Simulation summary

According to MEAM (force field), the (110) face of B2 cobalt aluminide (Pm-3m, #221) (8.0-Å-thick slab) has a surface formation energy of 1.79 J m⁻².

According to PET-OMat-S (machine-learned potential), the (11-20) face of In2Bi (P6_3/mmc, #194) (5.5-Å-thick slab) has a surface formation energy of 0.30 J m⁻².

At the r2SCAN+D3(BJ)+SOC level, the (0001) face of β-tin nitride (6.9-Å-thick slab) (remark: doubtful: it includes the strain energy of another functional's geometry) shows a surface formation energy of 1.68 J m⁻².

When Ag (Fm-3m) is measured, the mean surface energy is 1.12 J/m² (solid at melting point). At the PBEsol level, the (111) face of silver (Ag) (4.7-Å-thick slab) shows a surface formation energy of 0.99 J m⁻².

According to PBE, the (001) face of WGeSi (C2/m, #12) (6.0-Å-thick slab) (remark: doubtful: it includes the strain energy of another functional's geometry) has a surface formation energy of 1.33 J m⁻².

At the PBE level, the (010) face of Bi2Sb2SeTe5 (Cm, #8) (8.6-Å-thick slab) (remark: doubtful: it includes the strain energy of another functional's geometry) shows a surface formation energy of 0.29 J m⁻².

At the r2SCAN level, the (11-20) face of CuPt-ordered GaInAs2 (6.2-Å-thick slab) shows a surface formation energy of 0.63 J m⁻².

At the PBEsol level, the (101) face of Ni2TlS2 (I4/mmm, #139) (10.7-Å-thick slab) shows a surface formation energy of 0.50 J m⁻².

According to PET-OMat-S (machine-learned potential), the (110) surface of CoNiSi2 (Pmm2) (4.4 Å film) has a surface formation energy of 1.16 J m⁻².

According to PBEsol, the (11-20) face of GaAlN2 (P3m1, #156) (4.7-Å-thick slab) has a surface formation energy of 2.23 J m⁻².

According to PBE, the (11-20) surface of TaNbCN (R3m) (4.7 Å film) has a surface formation energy of 2.79 J m⁻².

At the PBE level, the (010) face of YSc2N3 (C2/m, #12) (4.9-Å-thick slab) shows a surface formation energy of 2.50 J m⁻².

At the PET-MAD-S 1.6 (machine-learned potential) level, the (100) face of Pb5SeTe4 (C2/m, #12) (19.8-Å-thick slab) shows a surface formation energy of 0.33 J m⁻².

At the PBEsol level, the (100) face of BaCdSbF (P4/nmm, #129) (9.1-Å-thick slab) shows a surface formation energy of 0.56 J m⁻².

At the SevenNet-0 (machine-learned potential) level, the (100) surface of Ag5Cl3Br2 (Immm) (3.9 Å film) shows a surface formation energy of 0.06 J m⁻².

According to PBE+rVV10L, the (010) face of lutetium tantalate (LuTaO4) (Pc, #7) (15.1-Å-thick slab) (remark: doubtful: it includes the strain energy of another functional's geometry) has a surface formation energy of 0.80 J m⁻².